First-principles data

Compound  Symmetry  System  Functional  Remark  Result
Mo4RuNb  Cmmm  -  HISS  -  volume 15.3 Å³ per atom
Ca3N2 (calcium nitride)  P-3m1  (10-10) biaxial strain, ε = +2.4%  r2SCAN meta-GGA  without LO-TO splitting  highest zone-center phonon frequency 426 cm⁻¹
AlPd5Ge  P4/mmm  constrained to the Pd5SnGe lattice  optB88-vdW  -  density of states within about 0.2 eV of the Fermi level 0.346 states/eV per atom
AlB2P3  P3m1  pressure: 12 GPa  r2SCAN meta-GGA  -  change in volume -7.908 %
Sc2InGa2N5  C2/m  -  PET-OMAD-S (machine-learned potential)  -  shear modulus (Hill average) 108.6 GPa; Young's modulus (Hill average) 274.7 GPa; Poisson's ratio (Hill average) 0.265; longitudinal speed of sound in a polycrystal 7.300 km/s; transverse speed of sound in a polycrystal 4.130 km/s; elastic Debye temperature 618.6 K
CsBrF2  R-3m  (0001) biaxial strain, ε = -0.75%  r²SCAN+D3(BJ)  -  calculated smallest direct gap 3.664 eV
Ag2Sc2Sr3O5Se2  I4/mmm  -  GGA-PBEsol  -  mean electron effective mass 0.32 electron masses
InCuSc  F-43m  -  SevenNet-l3i5 (machine-learned potential)  -  bulk modulus 64 GPa
ZnTi2Ge3  Amm2  -  PET-OMAD-S (machine-learned potential)  -  bulk modulus 115 GPa
SnIn4  C2/m  (001) plane strained biaxially by +1.5%, remaining dimensions unchanged  HSE06 hybrid DFT  -  calculated band gap 0.00 eV
Al2MgSi2  P-3m1  -  sX-LDA  -  density of states within about 0.2 eV of the Fermi level 0.160 states/eV per atom
Heusler AlIr2Mn  Fm-3m  -  AM05  -  calculated band gap 0.00 eV